First-principles data

zircon (ZrSiO$_{4}$), F-on-O substitution adjacent to a F-on-O substitution, charge +1, spin 1/2, about C2 symmetry, nucleus: Si with 4 O at 1.61 to 1.63 Å, 3.6 Å from the atom with the most spin, mean of 2 alike; HSE06 (remark: this charge is never the stable one; the isotropic part lacks core polarization); isotropic HFCC of ²⁹Si 0.32 MHz; axial component b of the ²⁹Si hyperfine tensor (A∥ = a + 2b) -0.59 MHz
a-InGaZnO (In:Ga:Zn = 1:4:1), O atom (bonded to 1 In, 1 Ga and 1 Zn; 3.14 Å from the defect) at interstitial H (charge -1; as a hydroxyl; nearest metals Zn at 2.3 Å, Ga at 2.3 Å, In at 2.5 Å, Ga at 2.8 Å and Ga at 3.0 Å); LAK on r2SCAN geometries (remark: such values missed their lab check; a learned potential made the glass; metals trap two of the electrons, and in HSE06 such forms are almost never as stable as charge +1; the sign means little, as η is near 1); ¹⁷O NMR quadrupolar coupling parameter C_Q -3.91 MHz
GaN (gallium nitride), Sn-on-Ga substitution adjacent to a Fe-on-Ga substitution, charge 0, spin 2, about Cs symmetry, nucleus: Ga with 4 N at 1.92 to 1.96 Å, 3.08 Å from the atom with the most spin, mean of 2 alike; r2SCAN on HSE06 geometries (remark: the isotropic part lacks core polarization; in a test radical the isotropic part was over 25% off the all-electron value); ⁶⁹Ga isotropic hyperfine coupling 7.96 MHz; b(⁶⁹Ga) (axial hf term, A∥ = a + 2b) 0.72 MHz
MgO (magnesium oxide), Pd-on-Mg substitution, net spin 1 μB at charge -1 and 0 μB at charge -2; HISS (remark: this method missed its lab check); (2-/-) level relative to the valence band maximum 6.72 eV; (2-/-) level's depth below the conduction band minimum 1.09 eV
reaction Ni(tmeda)Cl2(g) + 8/3 SiH3CH3(g) → NiSi2(s) + tmeda(g) + 2/3 SiHCl3(g) + 4/3 C2H4(g) + 5 H2(g), tmeda: tetramethylethylenediamine; ωB97M(2) with measured sublimation enthalpies and rev-vdW-DF2's formation energy of the solid (remark: the same calculation in ωB97M-V missed its lab check); ΔH(298 K) of reaction 0.85 eV
η2-CuAl(001) (Al/Cu-terminated, axes b < c < a) with a C$_{2}$H$_{5}$ adlayer, 1.23 nm² cell; r2SCAN+rVV10//rev-vdW-DF2 (remark: not checked against measurements); average formation energy per adsorbed species at 0.8 per square nanometre, relative to CH$_{4}$ and H$_{2}$ in the gas phase 0.77 eV; average formation energy per adsorbed species at 2.4 per square nanometre, relative to CH$_{4}$ and H$_{2}$ in the gas phase 0.84 eV; average formation energy per adsorbed species at 3.2 per square nanometre, relative to CH$_{4}$ and H$_{2}$ in the gas phase 0.85 eV; average formation energy per adsorbed species at 4.1 per square nanometre, relative to CH$_{4}$ and H$_{2}$ in the gas phase 0.86 eV; average formation energy per adsorbed species at 4.9 per square nanometre, relative to CH$_{4}$ and H$_{2}$ in the gas phase 0.95 eV; average formation energy per adsorbed species at 5.7 per square nanometre, relative to CH$_{4}$ and H$_{2}$ in the gas phase 1.04 eV
alpha-Al$_{2}$O$_{3}$, F-on-O substitution adjacent to a Cl-on-O substitution, charge -1, spin 1/2, about C1 symmetry, nucleus: Al with 1 F at 1.80 Å, 2 O at 1.87 to 1.94 Å and 1 Cl at 2.43 Å, part of the defect and with the most spin; DD-PBE0 on HSE06 geometries (remark: this charge is never the stable one); aluminum-27 nuclear quadrupole coupling eQV_zz/h -8.31 MHz; atomic spin population (Voronoi partitioning) 0.257 electrons
reaction Ni(CH2CHCH2)(Cp)* → Ni(cyclo[CCHCHCHCH])(CH2CHCH2)* + H* on Ni/Si-terminated NiSi(111) precovered with 7.8 Ni per nm², 1.16 nm² cell; harmonic transition-state theory on r2SCAN+rVV10//rev-vdW-DF2 (remark: the same calculation in rev-vdW-DF2 missed its lab check on clean surfaces' barriers; may be too fast, as any rise to the separated fragments isn't counted); log10 of the reactive sticking coefficient at 300 °C 0.0